Simulation summary

AgMn3Cr8S16 in R3m, (10-14) surface, ending in Ag (out of AgMn) over 4 S and Cr4S4 | DFT (r2SCAN) | work function: 5.23 eV
wurtzite beryllia, V_Be center | r2SCAN with HSE06 band edges (remark: further charges may be stable) | zero phonon line (electron capture at charge -1): 6.17 eV | relaxation energy (electron capture at charge -1): 1.31 eV | mean phonon energy (electron capture at charge -1): 111 meV | lower bound on the Huang Rhys factor (electron capture at charge -1): 11.8 | classical barrier to nonradiative capture (electron capture at charge -1): 4.50 eV | emission peak if radiative (electron capture at charge -1): 4.86 eV
orthorhombic AGS, V_Ag center | hybrid DFT (HSE06) | transition level above valence band (0/-1): 0.12 eV | transition level below conduction band (0/-1): 2.26 eV
O8Sr6Ti in No. 225, F_O center, 24e (0.2, 0, 0), under optimal growth conditions for forming this defect | r2SCAN with HSE06 band edges (remark: further charges may be stable; Its formation energy is below zero at every Fermi level, so either the crystal takes up this defect in bulk, or a competing phase that would limit it isn't listed) | formation energy with Fermi level at valence band top (charge +1): -3.85 eV | formation energy with Fermi level at valence band top (charge 0): -0.15 eV
alpha-quartz silicon dioxide, Li_i-V_Si | hybrid DFT (HSE06) (remark: v_Si(-3) may not be converged) | binding energy (positive if they attract) (v_Si(-3) + Li_i(+1) → v_Si–Li_i(-2)): 5.17 eV
BaBi2O6 in No. 162, V_Bi center, chemical potentials set by the host's decomposition products | r2SCAN with HSE06 band edges | formation energy with Fermi level at valence band top (charge +3): -1.14 eV | formation energy with Fermi level at valence band top (charge +2): -0.15 eV | formation energy with Fermi level at valence band top (charge +1): 1.45 eV | formation energy with Fermi level at valence band top (charge 0): 3.38 eV
AsCaPt(101) surface in No. 109, top layer Ca, then Pt, As, Ca and Pt | DFT (r2SCAN) | work function: 4.10 eV
AgO7Se2Ta(310) surface in No. 63, top layer OSe (out of O2Se), then 2 O, a half-occupied layer of Ag, Se, 2 O, O (out of O2Se) and Ta2O2 | r2SCAN+rVV10 | surface energy: 0.42 J/m2
Na2O9P2U in No. 33, N_O center, Wyckoff position 4a at (0.04, 0.53, 0.78), chemical potentials most favourable to the defect | r2SCAN with HSE06 band edges | formation energy with Fermi level at valence band top (charge +1): 2.94 eV | formation energy with Fermi level at valence band top (charge 0): 3.24 eV | formation energy with Fermi level at valence band top (charge -1): 5.33 eV
α-aluminium oxide in No. 167, Cl_O-C_Al | PBE0 (remark: C_Al–Cl_O(-3) has rearranged away from the named sites; C_Al–Cl_O(-4) can rearrange into a lower defect; C_Al–Cl_O(-4) has rearranged away from the named sites; C_Al–Cl_O(-4) may not be converged; C_Al–Cl_O can rearrange into a lower defect) | transition level above valence band (-3/-4): 7.10 eV
K2O12P4Sr in No. 82, Tm_Sr center, in the growth environment that most promotes this defect | r2SCAN with HSE06 band edges (remark: further charges may be stable) | formation energy with Fermi level in mid gap: 0.05 eV
wurtzite gallium(III) nitride, Ga_i-Zn_Ga | hybrid DFT (HSE06) (remark: Zn_Ga–Ga_i(0) has rearranged away from the named sites) | net spin moment (charge 0): 0 μB